With DFT-PBE, we obtain for orthorhombic Cd<sub>2</sub>ZnSeTe<sub>2</sub> (Imm2) (sheared by +4.5% between the [010] and [001] axes) a mean electron mass of 0.06 electron masses.
Calculations on Sc3Ga2AlN6 (Cm) with DFT-PBE yield a volume of 12.7 Å³ per atom.
With SevenNet-0 (machine-learned potential), we obtain for monoclinic Sc<sub>6</sub>InN<sub>7</sub> (C2/m) a lowest optical phonon at the zone centre (negative if imaginary) of 129.4 cm⁻¹.
With DFT-PBEsol, we obtain for a 2D form of Sn<sub>2</sub>PtS<sub>2</sub>Se<sub>4</sub> a lattice constant a of 3.717 Å, a lattice constant b of 19.16 Å, a mean distance to the nearest neighbour of 2.525 Å, a height between the outermost atoms of 3.207 Å, a shortest distance from Sn to its first shell of neighbours of 2.556 Å and a longest distance from Sn to its first shell of neighbours of 2.701 Å.
Calculations on ScGa2AlO6 (Cm) with TPSS (remark: doubtful: it includes the strain energy of another functional's geometry) yield an energy of formation of -2.51 eV per atom.
Calculations on trigonal W<sub>2</sub>MoO<sub>9</sub> (P-3m1) (+3% (0001) biaxial strain) with PET-OMat-S (machine-learned potential) yield a volume of 14.6 Å³ per atom.
With DFT-PBEsol, we obtain for rhombohedral ordered In<sub>0.75</sub>Al<sub>0.25</sub>N (R3m) (-2% (10-10) biaxial strain) a volume of 13.9 Å³ per atom.
Calculations on cubic PbZrO<sub>3</sub> with DFT-PBEsol (remark: without LO-TO splitting) yield a top optical phonon of 551 cm⁻¹.
Calculations on Ca2TiGeN4 (I-4) (-2% uniaxial strain along [100]) with DFT-PBEsol yield a lattice constant c of 7.728 Å, a density of 3.897 g/cm³, a mean distance to the nearest neighbour of 2.001 Å, a shortest distance from Ge to its first shell of neighbours of 1.872 Å, a longest distance from Ge to its first shell of neighbours of 1.874 Å and a mean transverse strain of 0.962 %.
Calculations on orthorhombic In<sub>2</sub>GaP<sub>3</sub> (Imm2) (uniaxial strain ε = -1.6% along [001]) with DFT-r2SCAN yield a volume of 23.7 Å³ per atom.
With DFT-HSE06, we obtain for monoclinic Sc<sub>2</sub>GeSiO<sub>7</sub> (Cm) a calculated smallest direct gap of 6.549 eV.
With DFT-PBEsol, we obtain for rhombohedral TiNb<sub>2</sub>Mo<sub>3</sub>Co<sub>7</sub> (R3m) a density of states within about 0.4 eV of the Fermi level of 1.272 states/eV per atom, a spin polarisation near the Fermi level of -1.67 % and a largest spin moment on one atom of 0.471 μB.